Computed values

Crystal, Case, Method, Remark, Result
amorphous In-Ga-Zn oxide (In:Ga:Zn = 4:1:1), "O atom (bonded to 2 In and 2 Ga; 2.98 Å from the defect) at interstitial H (charge +1; as a hydroxyl; nearest metals In at 2.4 Å, In at 2.6 Å, In at 2.7 Å, Zn at 2.7 Å and In at 3.1 Å)", LAK on r²SCAN geometries, such values missed their lab check; a learned potential made the glass, electric quadrupole coupling constant C_Q of the O-17 nucleus 2.16 MHz
amorphous form of InGaZnO4, "O atom (bonded to 2 Ga and 2 Zn; 2.44 Å from the defect) at an O vacancy (charge 0; the missing O was bonded to 1 In, 1 Ga and 2 Zn; nearest metals Ga at 1.8 Å, In at 2.3 Å, Zn at 2.5 Å, Zn at 2.5 Å and Zn at 3.2 Å)", DFT (r2SCAN), such values missed their lab check; a learned potential made the glass, electric quadrupole coupling constant C_Q of the O-17 nucleus 3.05 MHz; quadrupole asymmetry parameter η 0.58
non-crystalline In–Ga–Zn oxide with [In]:[Ga]:[Zn] = 10:1:1, "O atom (bonded to 3 In and 1 Ga; 3.24 Å from the defect) at interstitial H (charge -1; as H on metal; nearest metals In at 1.8 Å, In at 2.1 Å, In at 2.9 Å, In at 2.9 Å and In at 3.2 Å)", DFT (r2SCAN), such values missed their lab check; a learned potential made the glass; usually not the lowest form at this charge, electric quadrupole coupling constant C_Q of the O-17 nucleus 2.04 MHz; quadrupole asymmetry parameter η 0.58
non-crystalline In–Ga–Zn oxide with [In]:[Ga]:[Zn] = 1:3:2, "O atom (bonded to 1 Ga and 3 Zn; 3.99 Å from the defect) at an O vacancy holding one H (charge +1; as H on metal; the missing O was bonded to 1 In and 2 Ga; nearest metals Ga at 1.8 Å, In at 2.1 Å, Ga at 2.8 Å, Ga at 3.2 Å and Ga at 3.2 Å)", HSE06 on r²SCAN geometries, such values missed their lab check; a learned potential made the glass, electric quadrupole coupling constant C_Q of the O-17 nucleus 3.09 MHz
"gallium zinc oxide (amorphous, 1 Ga per 2 Zn)", "O atom (bonded to 1 Ga and 2 Zn; 3.75 Å from the defect) at interstitial H (charge +1; as a hydroxyl; nearest metals Ga at 2.4 Å, Zn at 2.5 Å, Zn at 2.6 Å, Ga at 2.8 Å and Zn at 3.1 Å)", LAK on r²SCAN geometries, "such values missed their lab check; a learned potential made the glass; the sign means little, as η is near 1", electric quadrupole coupling constant C_Q of the O-17 nucleus -4.67 MHz
non-crystalline In–Ga–Zn oxide with [In]:[Ga]:[Zn] = 2:1:1, "O atom (bonded to 1 In and 2 Ga at 1.84 to 2.31 Å), defect-free, melt-quenched sample 5", DFT (r2SCAN), such values missed their lab check; a learned potential made the glass, electric quadrupole coupling constant C_Q of the O-17 nucleus 4.32 MHz; quadrupole asymmetry parameter η 0.19
"indium gallium oxide (amorphous, 1 In per 2 Ga)", "O atom (bonded to 2 In and 2 Ga at 1.86 to 2.56 Å), defect-free, melt-quenched sample 1", DFT (r2SCAN), such values missed their lab check; a learned potential made the glass, electric quadrupole coupling constant C_Q of the O-17 nucleus 3.68 MHz; quadrupole asymmetry parameter η 0.63
"indium zinc oxide (amorphous, 5 In per 1 Zn)", "O atom (bonded to 3 In at 2.01 to 2.09 Å), defect-free, melt-quenched sample 1", r²SCAN with semicore states, such values missed their lab check; a learned potential made the glass, electric quadrupole coupling constant C_Q of the O-17 nucleus 6.14 MHz
amorphous form of Ga2O3, "O atom (bonded to 3 Ga; 2.90 Å from the defect) at an O vacancy holding one H (charge -1; as H on metal; the missing O was bonded to 3 Ga; nearest metals Ga at 1.7 Å, Ga at 1.9 Å, Ga at 2.2 Å, Ga at 2.7 Å and Ga at 3.2 Å)", LAK on r²SCAN geometries, "such values missed their lab check; a learned potential made the glass; metals trap two of the electrons, and in HSE06 such forms are almost never as stable as charge +1", electric quadrupole coupling constant C_Q of the O-17 nucleus 6.08 MHz
non-crystalline In–Ga–Zn oxide with [In]:[Ga]:[Zn] = 3:2:1, "O atom (bonded to 2 In, 1 Ga and 1 Zn; 3.77 Å from the defect) at an O vacancy holding one H (charge +1; as H on metal; the missing O was bonded to 2 In and 2 Ga; nearest metals Ga at 2.1 Å, In at 2.2 Å, In at 2.2 Å, Ga at 2.4 Å and In at 3.5 Å)", DFT (r2SCAN), such values missed their lab check; a learned potential made the glass, electric quadrupole coupling constant C_Q of the O-17 nucleus 2.04 MHz; quadrupole asymmetry parameter η 0.55
amorphous Ga-Zn oxide (Ga:Zn = 5:1), "O atom (bonded to 2 Ga and 1 Zn; 2.76 Å from the defect) at interstitial H (charge +1; as a hydroxyl; nearest metals Ga at 2.4 Å, Zn at 2.4 Å, Ga at 2.6 Å, Ga at 3.1 Å and Ga at 3.2 Å)", LAK on r²SCAN geometries, "such values missed their lab check; a learned potential made the glass; the sign means little, as η is near 1", electric quadrupole coupling constant C_Q of the O-17 nucleus 5.01 MHz
amorphous In-Ga-Zn oxide (In:Ga:Zn = 2:2:1), "O atom (bonded to 1 In, 1 Ga and 1 Zn at 1.83 to 2.10 Å), defect-free, quenched sample 2", r²SCAN with semicore states, such values missed their lab check; a learned potential made the glass, electric quadrupole coupling constant C_Q of the O-17 nucleus 3.67 MHz
"indium gallium oxide (amorphous, 1 In per 5 Ga)", "O atom (bonded to 1 In and 3 Ga; 3.67 Å from the defect) at interstitial H (charge +1; as a hydroxyl; nearest metals Ga at 2.4 Å, Ga at 2.6 Å, In at 2.7 Å, Ga at 2.9 Å and Ga at 3.6 Å)", LAK on r²SCAN geometries, "such values missed their lab check; a learned potential made the glass; the sign means little, as η is near 1", electric quadrupole coupling constant C_Q of the O-17 nucleus 1.53 MHz
non-crystalline In–Ga–Zn oxide with [In]:[Ga]:[Zn] = 3:1:2, "O atom (bonded to 2 In, 1 Ga and 1 Zn; 2.68 Å from the defect) at interstitial H (charge +1; as a hydroxyl; nearest metals Zn at 2.5 Å, In at 2.7 Å, Ga at 2.8 Å, Ga at 3.0 Å and In at 3.1 Å)", HSE06 on r²SCAN geometries, such values missed their lab check; a learned potential made the glass; the structure isn't a minimum in HSE06, electric quadrupole coupling constant C_Q of the O-17 nucleus 3.29 MHz
non-crystalline In–Ga–Zn oxide with [In]:[Ga]:[Zn] = 1:1:2, "O atom (bonded to 3 In and 1 Zn; 2.59 Å from the defect) at interstitial H (charge +1; as a hydroxyl; nearest metals Zn at 2.3 Å, In at 2.6 Å, In at 2.8 Å, Ga at 2.8 Å and Zn at 3.3 Å)", HSE06 on r²SCAN geometries, such values missed their lab check; a learned potential made the glass, electric quadrupole coupling constant C_Q of the O-17 nucleus 3.37 MHz
amorphous In-Ga-Zn oxide (In:Ga:Zn = 2:1:2), "O atom (bonded to 1 In, 1 Ga and 1 Zn at 1.88 to 2.09 Å), defect-free, quenched sample 2", HSE06 on r²SCAN geometries, such values missed their lab check; a learned potential made the glass, electric quadrupole coupling constant C_Q of the O-17 nucleus 4.88 MHz
non-crystalline In–Ga–Zn oxide with [In]:[Ga]:[Zn] = 5:1:3, "O atom (bonded to 2 In and 2 Zn; 3.16 Å from the defect) at an O vacancy holding one H (charge +1; as H on metal; the missing O was bonded to 3 In and 1 Zn; nearest metals In at 1.9 Å, In at 2.5 Å, In at 2.5 Å, Zn at 2.6 Å and In at 3.3 Å)", DFT (r2SCAN), such values missed their lab check; a learned potential made the glass; includes a lasting rearrangement of the glass, electric quadrupole coupling constant C_Q of the O-17 nucleus -1.84 MHz; quadrupole asymmetry parameter η 0.60
non-crystalline In–Ga–Zn oxide with [In]:[Ga]:[Zn] = 1:3:6, "O atom (bonded to 1 Ga and 3 Zn; 3.01 Å from the defect) at interstitial H (charge -1; as H on metal; nearest metals Zn at 1.6 Å, Zn at 1.7 Å, Zn at 2.7 Å, Zn at 3.0 Å and Zn at 3.0 Å)", LAK on r²SCAN geometries, such values missed their lab check; a learned potential made the glass; usually not the lowest form at this charge, electric quadrupole coupling constant C_Q of the O-17 nucleus -2.62 MHz
non-crystalline In–Ga–Zn oxide with [In]:[Ga]:[Zn] = 2:3:1, "O atom (bonded to 2 In and 1 Ga; 3.33 Å from the defect) at an O vacancy holding one H (charge +1; as H on metal; the missing O was bonded to 1 In and 2 Ga; nearest metals Ga at 1.7 Å, In at 2.0 Å, Ga at 2.8 Å, Ga at 2.9 Å and Ga at 3.3 Å)", DFT (r2SCAN), such values missed their lab check; a learned potential made the glass, electric quadrupole coupling constant C_Q of the O-17 nucleus 5.58 MHz; quadrupole asymmetry parameter η 0.44